Computed values

La4SbO4Cl (No. 65) / DFT (r2SCAN) / E_f: -3.24 eV atom⁻¹
CuMg2Se6 (No. 61) / r²SCAN+rVV10 / G-modulus: 32 GPa / tensile modulus: 82 GPa
Zr3TaO3NS4 (No. 4) / DFT (r2SCAN) / calculated band-gap energy: 2.43 eV
PdAu2SiSe4 (No. 72) / r²SCAN+rVV10 / net magnetic moment μ: 0.00 Bohr magnetons per atom
Ga4ON3(221) (No. 215) / DFT (r2SCAN) / E_surf: 0.73 J m-2
ScCo4Cd (No. 216) / DFT (r2SCAN) / E_f: -0.11 eV atom⁻¹
AgMgAuSiTe4 (No. 82) / hybrid DFT (HSE06) / calculated minimum vertical gap between the valence and conduction bands: 1.43 eV
Ca2Sc4O7 (No. 2) / DFT (r2SCAN) / 633 nm reflectivity contrast between light polarizations: 5 points / ⟨ε_2^inter⟩ (λ = 800–2500 nm): 5.6 / ⟨σ_abs⟩/V over the 700–1350 nm band for a small sphere in H₂O: 37.1 μm² per μm³ / ⟨σ_abs⟩/V over the 400–700 nm band for a small sphere in H₂O: 13.2 μm² per μm³